Calculated properties

LC-ωPBE-D3(BJ)/SMD//B3LYP-D4 predicts that F⁻-mediated aqueous Si-O bond scission in Si(OH)3-OSi(CH3)3, modelling a silylated oxide or a low-k film (plus 3 explicit H2O, etchant conc. 1 M, proceeding associatively) (remark: this method missed its lab check) has a Gibbs energy barrier at 25 °C (largest rise from the reactants or any minimum reached first) of 86.4 kJ/mol and a log10 of the Eyring rate per bond in s⁻¹ (25 °C, 1 mol/L of etchant) of -2.3. r2SCAN+rVV10 predicts that a gain peak (mostly the bend of OH bonded to Si) in the infrared difference spectrum (after less before, reacting groups only, field normal to the surface, 20 cm-1 line width) of the step (O)2Hf(NEtMe)2* + H2O → (O)2Hf(NEtMe)(OH)* + HNEtMe (earlier: Hf(NEtMe)4 binds at O-H and loses NEtMe as HNEtMe, then the grafted group loses NEtMe as HNEtMe to another O-H) on amorphous SiO2 with 4.1 OH per nm² (1.5 nm² cell) (remark: such values missed their lab check in r2SCAN+rVV10; one small patch, and a learned potential made the glass; the product may have lower forms) has a harmonic wavenumber of 1143 cm-1. RPBE on rescaled PBEsol geometries predicts that a freestanding (110) thin film (t = 0.49 nm) of Ni (Fm-3m, #225) (4-layer slab at 300 K, current in the [1-10] direction) (remark: not checked against measurements) has a ballistic conductance per width of 8.91 G₀/nm, a ballistic conductance per cross-sectional area of 1.37 ×10¹⁵ S/m², a ratio to the bulk's ballistic conductance per area of 0.788, a ratio to the bulk's conductivity (at the same constant relaxation time) of 0.858 and a share of the ballistic conductance in the majority spin channel of 38 %. RPBE//rev-vdW-DF2 gives H loss from SiHI2* to give SiI2* and H* on the Si-terminated (110) facet of Mo3Si already carrying 5.9 O adatoms per nm² (surface cell area 1.35 nm²) (remark: the layer rearranges into a higher form than its reference, and a lower one may exist; an adsorbed state may be short-lived) a reverse activation barrier from the separately adsorbed products of 0.38 eV. r2SCAN on r2SCAN+rVV10 geometries predicts that 2H-MoS2 (P63/mmc) with Cl on 2.08% of the S sites (7.7×10²⁰ cm⁻³) (bulk layered crystal, periodic array of neutral dopants, at the undoped r2SCAN+rVV10 lattice, site symmetry m, no spin-orbit coupling) (remark: not checked against measurements; another form is close in energy, and other methods may prefer it) has a shift on doping of the lowest level into which the conduction band edge splits (majority spin) of -0.521 eV, a spectral weight of the lowest level into which the conduction band edge splits (majority spin) of 8 %, a shift on doping of the second-lowest level into which the conduction band edge splits (majority spin) of -0.072 eV, a spectral weight of the second-lowest level into which the conduction band edge splits (majority spin) of 25 %, a shift on doping of the third-lowest level into which the conduction band edge splits (majority spin) of -0.023 eV and a spectral weight of the third-lowest level into which the conduction band edge splits (majority spin) of 31 %. PBEsol ΔSCF on HSE06 geometries gives an O atom (bonded to 3 Al at 1.80 to 1.85 Å; 4.0 Å from the defect's centre; 2.8 Å into the amorphous Al2O3 from the interface) at an O vacancy (charge +2; 0.5 Å into the amorphous Al2O3 from the interface) in a stack of all-amorphous ZrO2-on-Al2O3 stack (remark: atoms' shifts narrowly missed their lab check; one small model of the interface; includes a wider rearrangement of the stack) a final-state (screening) part of the O 1s shift (relative to the same atom without the defect) of -0.25 eV. r2SCAN meta-GGA predicts that the B-N interstitial pair in Ru (P63/mmc, #194) (96 atoms in the defect-free supercell) (remark: not checked against measurements; may not be converged with the cell's size; may not be converged with the k-mesh) has a binding energy (of the most stable configuration found, positive if they attract) of 0.029 eV. r2SCAN meta-GGA predicts that the recoil ejection of AlCl2 from the surface of rearranged amorphous Al2O3 with OH, then modified by replacing OH with Cl (5.4 per nm²) (whole AlCl2 group kicked along the outward surface normal, 2 Al–O bonds to the surface, group's Al atom 1.77 Å below the topmost atom, 1.11 nm² cell, 0 K) (remark: a learned potential made the glass) has a mean length of its Al-O bonds to the surface (before the kick) of 1.80 Å, a mean Al-Cl bond length within the group (before the kick) of 2.12 Å, a total Bader charge of the group (before the kick) of 0.83 e, a Bader charge of the kicked Al (before the kick) of 2.43 e and a mean Bader charge of the O bonded to it (before the kick) of -1.66 e.